First-principles data

formula	symmetry	case	functional	result
cubic BaCa2Mg	Fm-3m	-	DFT-HSE06	lowest zone-centre optic mode frequency (negative when imaginary) 102.9 cm^-1
monoclinic AuPS2	Cm	+1.6% uniaxial strain along [001]	r²SCAN+D3(BJ)	lowest zone-centre optic mode frequency (negative when imaginary) 92.80 cm^-1
cubic ScRu3C	Pm-3m	-	optB86b-vdW	lowest zone-centre optic mode frequency (negative when imaginary) 125.8 cm^-1
tetragonal CdAg2TiS4	I-4	on the lattice of MgAg2TiS4	DFT-r2SCAN	lowest zone-centre optic mode frequency (negative when imaginary) 23.65 cm^-1; relative permittivity ε_r (electronic contribution, averaged over directions) 7.358; static refractive index n(0) averaged over directions 2.713
SnSiO4	Cmmm	+2% uniaxial strain along [001]	DFT-PBEsol	lowest zone-centre optic mode frequency (negative when imaginary) 142.6 cm^-1; κ_l,avg (300 K, no isotope scattering) 21.45 W m-1 K-1
Sn2PbSi	P-6m2	-1% uniaxial strain along [0001]	DFT-PBEsol	lowest zone-centre optic mode frequency (negative when imaginary) 17.18 cm^-1
Pb2CdSnSe4	R3m	-1.6% uniaxial strain along [0001]	DFT-PBEsol	lowest zone-centre optic mode frequency (negative when imaginary) 45.02 cm^-1
cubic Fe2SnGe	Fm-3m	-	DFT-PBEsol	lowest zone-centre optic mode frequency (negative when imaginary) 165.1 cm^-1
AlCoIrNi	Pmmm	-	DFT-PBEsol	lowest zone-centre optic mode frequency (negative when imaginary) 143.9 cm^-1
monoclinic CdHg4SSeTe3	Cm	-	Stillinger-Weber (force field)	lowest zone-centre optic mode frequency (negative when imaginary) 35.83 cm^-1
trigonal IrRuCu2Al4	P3m1	-	DFT-PBEsol	lowest zone-centre optic mode frequency (negative when imaginary) 64.99 cm^-1
PdPt	C2/m	-	DFT-r2SCAN	lowest zone-centre optic mode frequency (negative when imaginary) 95.15 cm^-1
monoclinic AgMgBi	C2/m	-	DFT-r2SCAN	lowest zone-centre optic mode frequency (negative when imaginary) 29.83 cm^-1
half-Heusler ZrPtSn	-	+3% uniaxial strain along [001], other dimensions held	DFT-PBEsol	lowest zone-centre optic mode frequency (negative when imaginary) 155.8 cm^-1
trigonal Sr2SCl2	P-3m1	-	PET-OMAD-S+D3(BJ) (machine-learned potential)	lowest zone-centre optic mode frequency (negative when imaginary) 86.92 cm^-1
rhombohedral Ti2W3	R-3m	-	MACE-MPA-0 (machine-learned potential)	lowest zone-centre optic mode frequency (negative when imaginary) 138.6 cm^-1
L12 Ni3Sn	Pm-3m	-	PET-OMat-S (machine-learned potential)	lowest zone-centre optic mode frequency (negative when imaginary) 139.4 cm^-1
rhombohedral NaSnP	R3m	-	DFT-PBEsol	lowest zone-centre optic mode frequency (negative when imaginary) 97.36 cm^-1
rhombohedral Si5C3	R3m	-	Tersoff (force field)	lowest zone-centre optic mode frequency (negative when imaginary) 129.9 cm^-1
orthorhombic Ag2CdGeSe2Te2	Fmm2	-	DFT-PBEsol	lowest zone-centre optic mode frequency (negative when imaginary) 22.10 cm^-1
LiNbO3-type ZnSnO3	R3c	+2.25% uniaxial strain along [0001]	r²SCAN+D3(BJ)-ATM	lowest zone-centre optic mode frequency (negative when imaginary) 106.3 cm^-1; relative permittivity ε_r (electronic contribution, averaged over directions) 4.328; static refractive index n(0) averaged over directions 2.080
cubic HfCu4Pt	F-43m	-	DFT-PBEsol	lowest zone-centre optic mode frequency (negative when imaginary) 102.8 cm^-1
VRu2	Immm	-	MACE-MPA-0 (machine-learned potential)	lowest zone-centre optic mode frequency (negative when imaginary) 57.55 cm^-1
rhombohedral NaLi2As	R3m	-	DFT-HSE06	lowest zone-centre optic mode frequency (negative when imaginary) 98.43 cm^-1
FrRb2Ag3As2	R-3m	-	DFT-HSE06	lowest zone-centre optic mode frequency (negative when imaginary) 38.26 cm^-1
cubic FeOsRhGe	F-43m	-	HISS	lowest zone-centre optic mode frequency (negative when imaginary) 185.3 cm^-1
tetragonal BAl4As5	I-4	-	MACE-MPA-0 (machine-learned potential)	lowest zone-centre optic mode frequency (negative when imaginary) 110.6 cm^-1
tetragonal BSi2P	I-42d	-	DFT-PBEsol	lowest zone-centre optic mode frequency (negative when imaginary) 195.7 cm^-1
Cd2Pb3S3Se2	Imm2	-	DFT-PBEsol	lowest zone-centre optic mode frequency (negative when imaginary) -35.24 cm^-1
rhombohedral Ba3Ta2O8	R-3m	-	DFT-PBEsol	lowest zone-centre optic mode frequency (negative when imaginary) -61.27 cm^-1; relative permittivity ε_r (electronic contribution, averaged over directions) 3.776; static refractive index n(0) averaged over directions 1.943; n_e − n_o 0.035
2H-YCuO2	-	+1.6% uniaxial strain along [0001]	DFT-PBEsol	lowest zone-centre optic mode frequency (negative when imaginary) 42.83 cm^-1; relative permittivity ε_r (electronic contribution, averaged over directions) 5.054; static refractive index n(0) averaged over directions 2.248
SrInO6I	P312	-	r²SCAN+D3(BJ)-ATM	lowest zone-centre optic mode frequency (negative when imaginary) 97.31 cm^-1; relative permittivity ε_r (electronic contribution, averaged over directions) 3.207; static refractive index n(0) averaged over directions 1.791; n_e − n_o -0.146